First-principles data

Calculations on Au$_5$Cu intermetallic [P-62m] with r²SCAN yield a resistivity from phonons at 300 K (in the basal plane) of 4.316 μΩ cm, a resistivity from phonons at 300 K (along c) of 4.928 μΩ cm, an electron-phonon coupling constant λ of 0.270 and an electrons' mean free path at 300 K of 20.73 nm.
With r²SCAN, we obtain for SiP [I4mm] a resistivity from phonons at 300 K (in the basal plane) of 3.345 μΩ cm, a resistivity from phonons at 300 K (along c) of 26.76 μΩ cm, an electron-phonon coupling constant λ of 0.310 and an electrons' mean free path at 300 K of 24.06 nm.
With r²SCAN, we obtain for BaMgAuAg intermetallic [R3m] a resistivity from phonons at 300 K (in the basal plane) of 14.22 μΩ cm, a resistivity from phonons at 300 K (along c) of 34.27 μΩ cm, an electron-phonon coupling constant λ of 0.344 and an electrons' mean free path at 300 K of 9.514 nm.
Calculations on LaIrPt intermetallic [P-6m2] with PBEsol (remark: doubtful) yield a resistivity from phonons at 300 K (in the basal plane) of 40.33 μΩ cm, a resistivity from phonons at 300 K (along c) of 28.01 μΩ cm, an electron-phonon coupling constant λ of 0.104 and an electrons' mean free path at 300 K of 33.44 nm.
With PBEsol, we obtain for WNb intermetallic [R3] a resistivity from phonons at 300 K (in the basal plane) of 66.28 μΩ cm, a resistivity from phonons at 300 K (along c) of 64.50 μΩ cm, an electron-phonon coupling constant λ of 0.564 and an electrons' mean free path at 300 K of 2.856 nm.
Calculations on CdAg$_5$ intermetallic [P4/mmm] with PBEsol yield a resistivity from phonons at 300 K (in the basal plane) of 2.748 μΩ cm, a resistivity from phonons at 300 K (along c) of 2.748 μΩ cm, an electron-phonon coupling constant λ of 0.167 and an electrons' mean free path at 300 K of 35.78 nm.
Calculations on Ti$_2$NbSb (titanium niobium antimonide) [P4/mmm] with r²SCAN yield a resistivity from phonons at 300 K (in the basal plane) of 31.01 μΩ cm, a resistivity from phonons at 300 K (along c) of 21.37 μΩ cm, an electron-phonon coupling constant λ of 0.321 and an electrons' mean free path at 300 K of 5.388 nm.
Calculations on Ta$_4$AuSiC$_2$ [P-6m2] with r²SCAN yield a resistivity from phonons at 300 K (in the basal plane) of 33.71 μΩ cm, a resistivity from phonons at 300 K (along c) of 66.60 μΩ cm, an electron-phonon coupling constant λ of 0.508 and an electrons' mean free path at 300 K of 5.089 nm.
Calculations on HfNbN$_2$ (hafnium niobium nitride) [P-3m1] (2 + 2 superlattice) with r²SCAN yield a resistivity from phonons at 300 K (in the basal plane) of 67.82 μΩ cm, a resistivity from phonons at 300 K (along c) of 63.46 μΩ cm, an electron-phonon coupling constant λ of 0.368 and an electrons' mean free path at 300 K of 5.009 nm.
Calculations on PtCd intermetallic [P4/nmm] with PBEsol yield a resistivity from phonons at 300 K (in the basal plane) of 7.047 μΩ cm, a resistivity from phonons at 300 K (along c) of 11.14 μΩ cm, an electron-phonon coupling constant λ of 0.257 and an electrons' mean free path at 300 K of 12.99 nm.
With PBEsol, we obtain for Ti$_4$SeS [P-6m2] (on the lattice of Hf4SeS) (remark: doubtful) a resistivity from phonons at 300 K (in the basal plane) of 110.3 μΩ cm, a resistivity from phonons at 300 K (along c) of 528.7 μΩ cm, an electron-phonon coupling constant λ of 0.345 and an electrons' mean free path at 300 K of 2.048 nm.
With r²SCAN, we obtain for PtNi$_5$Sn$_2$ intermetallic [I4/mmm] (remark: doubtful) a resistivity from phonons at 300 K (in the basal plane) of 35.30 μΩ cm, a resistivity from phonons at 300 K (along c) of 33.33 μΩ cm, an electron-phonon coupling constant λ of 0.098 and an electrons' mean free path at 300 K of 10.58 nm.
Calculations on PtCdAg$_2$ intermetallic [P4mm] with r²SCAN yield a resistivity from phonons at 300 K (in the basal plane) of 4.079 μΩ cm, a resistivity from phonons at 300 K (along c) of 3.640 μΩ cm, an electron-phonon coupling constant λ of 0.173 and an electrons' mean free path at 300 K of 29.23 nm.
Calculations on Ta$_2$Zr$_2$Ru intermetallic [I4/mmm] (on the lattice of Ta2Nb2Ru) with PBEsol yield a resistivity from phonons at 300 K (in the basal plane) of 19.74 μΩ cm, a resistivity from phonons at 300 K (along c) of 52.07 μΩ cm, an electron-phonon coupling constant λ of 0.799 and an electrons' mean free path at 300 K of 3.337 nm.
Calculations on HfRu$_2$In intermetallic [P4/mmm] with r²SCAN yield a resistivity from phonons at 300 K (in the basal plane) of 13.30 μΩ cm, a resistivity from phonons at 300 K (along c) of 8.293 μΩ cm, an electron-phonon coupling constant λ of 0.214 and an electrons' mean free path at 300 K of 12.30 nm.
Calculations on Hf3ZrC4 [I4/mmm] with r²SCAN yield a resistivity from phonons at 300 K (in the basal plane) of 15.32 μΩ cm, a resistivity from phonons at 300 K (along c) of 14.81 μΩ cm, an electron-phonon coupling constant λ of 0.192 and an electrons' mean free path at 300 K of 22.46 nm.
With r²SCAN, we obtain for VTa4 [R-3m] a resistivity from phonons at 300 K (in the basal plane) of 27.27 μΩ cm, a resistivity from phonons at 300 K (along c) of 24.29 μΩ cm, an electron-phonon coupling constant λ of 1.087 and an electrons' mean free path at 300 K of 2.284 nm.
Calculations on YNi2Ga [R-3m] with r²SCAN yield a resistivity from phonons at 300 K (in the basal plane) of 10.85 μΩ cm, a resistivity from phonons at 300 K (along c) of 28.77 μΩ cm, an electron-phonon coupling constant λ of 0.407 and an electrons' mean free path at 300 K of 6.893 nm.
Calculations on BaLaAg2Zn2 [P-3m1] with r²SCAN yield a resistivity from phonons at 300 K (in the basal plane) of 25.66 μΩ cm, a resistivity from phonons at 300 K (along c) of 102.4 μΩ cm, an electron-phonon coupling constant λ of 0.500 and an electrons' mean free path at 300 K of 5.308 nm.
With r²SCAN, we obtain for CaMg2Ni2 [I4/mmm] a resistivity from phonons at 300 K (in the basal plane) of 15.14 μΩ cm, a resistivity from phonons at 300 K (along c) of 7.613 μΩ cm, an electron-phonon coupling constant λ of 0.224 and an electrons' mean free path at 300 K of 13.10 nm.
Calculations on LaY$_2$NO$_2$ [P-3m1] with r²SCAN yield a resistivity from phonons at 300 K (in the basal plane) of 16.93 μΩ cm, a resistivity from phonons at 300 K (along c) of 30.39 μΩ cm, an electron-phonon coupling constant λ of 0.190 and an electrons' mean free path at 300 K of 16.60 nm.
With PBEsol, we obtain for ScTiNi$_4$Al$_2$ intermetallic [P4/mmm] (on the lattice of ScTiCu4Al2) a resistivity from phonons at 300 K (in the basal plane) of 34.67 μΩ cm, a resistivity from phonons at 300 K (along c) of 31.60 μΩ cm, an electron-phonon coupling constant λ of 0.542 and an electrons' mean free path at 300 K of 3.664 nm.
With r²SCAN, we obtain for Zr$_2$TiAg intermetallic [P4$_2$/mmc] a resistivity from phonons at 300 K (in the basal plane) of 80.36 μΩ cm, a resistivity from phonons at 300 K (along c) of 72.95 μΩ cm, an electron-phonon coupling constant λ of 0.941 and an electrons' mean free path at 300 K of 2.016 nm.
With PBEsol, we obtain for WSn [P6/mmm] (on the lattice of VSn) a resistivity from phonons at 300 K (in the basal plane) of 19.36 μΩ cm, a resistivity from phonons at 300 K (along c) of 10.95 μΩ cm, an electron-phonon coupling constant λ of 0.394 and an electrons' mean free path at 300 K of 8.112 nm.
With r²SCAN, we obtain for Hf$_3$ZrCN$_3$ [I4mm] (on the lattice of Hf3TiCN3) a resistivity from phonons at 300 K (in the basal plane) of 10.09 μΩ cm, a resistivity from phonons at 300 K (along c) of 19.40 μΩ cm, an electron-phonon coupling constant λ of 0.541 and an electrons' mean free path at 300 K of 8.500 nm.
Calculations on MgYIr2Ga2 [P-3m1] with r²SCAN yield a resistivity from phonons at 300 K (in the basal plane) of 15.74 μΩ cm, a resistivity from phonons at 300 K (along c) of 85.45 μΩ cm, an electron-phonon coupling constant λ of 0.281 and an electrons' mean free path at 300 K of 11.97 nm.
Calculations on TiTaRe$_2$Mo$_4$ intermetallic [R-3m] with r²SCAN yield a resistivity from phonons at 300 K (in the basal plane) of 6.433 μΩ cm, a resistivity from phonons at 300 K (along c) of 6.683 μΩ cm, an electron-phonon coupling constant λ of 0.180 and an electrons' mean free path at 300 K of 21.82 nm.
Calculations on Ti$_3$B$_2$ (titanium boride) [P4/mbm] (on the lattice of V3B2) with r²SCAN yield a resistivity from phonons at 300 K (in the basal plane) of 33.72 μΩ cm, a resistivity from phonons at 300 K (along c) of 37.85 μΩ cm, an electron-phonon coupling constant λ of 0.719 and an electrons' mean free path at 300 K of 2.454 nm.
With PBEsol, we obtain for ZrNbSe$_4$ (zirconium niobium selenide) [I-4m2] (-1.5% uniaxial strain along [001]) a resistivity from phonons at 300 K (in the basal plane) of 108.8 μΩ cm, a resistivity from phonons at 300 K (along c) of 175.0 μΩ cm, an electron-phonon coupling constant λ of 0.856 and an electrons' mean free path at 300 K of 2.214 nm.
Calculations on ZrPdAl intermetallic [P6$_3$/mmc] (on the lattice of ZrNiAl) with r²SCAN yield a resistivity from phonons at 300 K (in the basal plane) of 33.63 μΩ cm, a resistivity from phonons at 300 K (along c) of 16.48 μΩ cm, an electron-phonon coupling constant λ of 0.490 and an electrons' mean free path at 300 K of 6.089 nm.
With r²SCAN, we obtain for Ca$_2$Ag$_3$Sn intermetallic [R-3m] a resistivity from phonons at 300 K (in the basal plane) of 27.95 μΩ cm, a resistivity from phonons at 300 K (along c) of 16.20 μΩ cm, an electron-phonon coupling constant λ of 0.401 and an electrons' mean free path at 300 K of 7.667 nm.
With r²SCAN, we obtain for Ti4CN2 [I4/mmm] a resistivity from phonons at 300 K (in the basal plane) of 38.46 μΩ cm, a resistivity from phonons at 300 K (along c) of 41.64 μΩ cm, an electron-phonon coupling constant λ of 0.663 and an electrons' mean free path at 300 K of 2.936 nm.